DFT results

Within harmonic transition-state theory on RPBE//rev-vdW-DF2, transfer of one I atom from adsorbed cyclo[CH(SiI$_2$)CHCHCHCH] to the surface, giving cyclo[CH(SiI)CHCHCHCH]*, on the silicon-terminated (10$\bar{1}$2) facet of NbSi$_2$ is found to have a log10 k$_b$ (s⁻¹ per site, unit coverages) at 300 °C of 7.1.

Within harmonic transition-state theory on optB88-vdW//rev-vdW-DF2, the fragmentation of surface-bound Mo(NH$_3$)(CO)$_2$ into surface-bound Mo(NH$_3$)(CO) and CO on the (001) face of beta-Mo$_2$N terminated by molybdenum and nitrogen (remark: the same calculation in rev-vdW-DF2 missed its lab check on barriers; no saddle, as the path falls straight to the products) is found to have a log10 k$_b$ (s⁻¹ per site, unit coverages) at 300 °C of 11.4.

SiHI$_3$_ads → SiI$_3$_ads + H_ads on silicon-terminated TaSi$_2$(10$\bar{1}$2) was studied in harmonic transition-state theory on RPBE//rev-vdW-DF2, where its log10 k$_b$ (s⁻¹ per site, unit coverages) at 300 °C equals 2.2 and its log₁₀ of the surface reaction probability per collision from the gas phase at 300 °C equals -10.5.

Within harmonic transition-state theory on optB88-vdW//rev-vdW-DF2, the reaction SiCl3N(C(CH3)(NCH(CH3)2))(CH(CH3)2)* → iPr-amd* + SiCl3* on Ni/Si-terminated NiSi(111) (iPr-amd: N,N'-diisopropylacetamidinate) (remark: the same calculation in rev-vdW-DF2 missed its lab check on barriers; only an estimate, as no saddle converged) is found to have a log10 k$_b$ (s⁻¹ per site, unit coverages) at 300 °C of -11.9 and a log₁₀ of the surface reaction probability per collision from the gas phase at 300 °C of -6.4.

Within harmonic transition-state theory on RPBE//rev-vdW-DF2, the dissociation of adsorbed SiBr$_3$N(CH$_3$)$_2$ to adsorbed N(CH$_3$)$_2$ and SiBr$_3$ on Si-terminated TiSi(210) (lattice constants b < c < a) is found to have a log10 k$_b$ (s⁻¹ per site, unit coverages) at 300 °C of -7.2 and a log₁₀ of the surface reaction probability per collision from the gas phase at 300 °C of -21.1.

Within harmonic transition-state theory on optB88-vdW//rev-vdW-DF2, the reaction Pt(CH3)(Cp)* → Pt(Cp)* + CH3* on Si-terminated PtSi(011) (axes b < a < c) (remark: the same calculation in rev-vdW-DF2 missed its lab check on barriers; the saddle is mainly another motion than the bond's breaking) is found to have a log10 k$_b$ (s⁻¹ per site, unit coverages) at 300 °C of -0.8.

the splitting of surface-bound Al(CH$_3$CH(CH$_2$)CH$_3$)2(Me-amd) into the adsorbates Al(CH$_3$CH(CH$_2$)CH$_3$)2 and Me-amd on CoAl(110) terminated by a mixed Al–Co layer (Me-amd: N,N'-dimethylacetamidinate) was studied in harmonic transition-state theory on rev-vdW-DF2 (remark: this method missed its lab check on barriers), where its log10 k$_b$ (s⁻¹ per site, unit coverages) at 300 °C equals 7.2 and its log₁₀ of the surface reaction probability per collision from the gas phase at 300 °C equals 0.0.

the bond scission of adsorbed WHBr4 that gives WBr4* and H* on tungsten (110) was studied in harmonic transition-state theory on rev-vdW-DF2 (remark: this method missed its lab check on barriers; only an estimate, as no saddle converged; a reactant or product has no intact minimum), where its log10 k$_b$ (s⁻¹ per site, unit coverages) at 300 °C equals 5.8.

the elementary step NH$_3$* + O* → NH$_2$* + OH* on Cu(111) was studied in harmonic transition-state theory on rev-vdW-DF2 (remark: this method missed its lab check on barriers), where its log10 k$_b$ (s⁻¹ per site, unit coverages) at 300 °C equals 9.4.

Within harmonic transition-state theory on RPBE//rev-vdW-DF2, Ru–CH$_2$C(CH)CH$_2$ bond cleavage in Ru(CH$_2$C(CH)CH$_2$)(CO)$_3$*, yielding Ru(CO)$_3$* and CH$_2$C(CH)CH$_2$*, on Ru(0001) (remark: only an estimate, as no saddle converged) is found to have a log10 k$_b$ (s⁻¹ per site, unit coverages) at 300 °C of 10.6.

SiCl$_2$I_ad → SiClI_ad + Cl_ad on TiSi$_2$(021) (C49 phase, Si termination, axes b > c > a) was studied in harmonic transition-state theory on r²SCAN+rVV10//rev-vdW-DF2 (remark: the same calculation in rev-vdW-DF2 missed its lab check on barriers; the barrier may be far too high, as the path may not begin at the reactant's lowest pose), where its log10 k$_b$ (s⁻¹ per site, unit coverages) at 300 °C equals 1.4.

Within harmonic transition-state theory on r²SCAN+rVV10//rev-vdW-DF2, the elementary step CH$_3$CH* + * → CH$_3$* + CH* on tetragonal MoSi$_2$(112) with Si termination (remark: the same calculation in rev-vdW-DF2 missed its lab check on barriers; the surface itself rearranges) is found to have a log10 k$_b$ (s⁻¹ per site, unit coverages) at 300 °C of -11.3.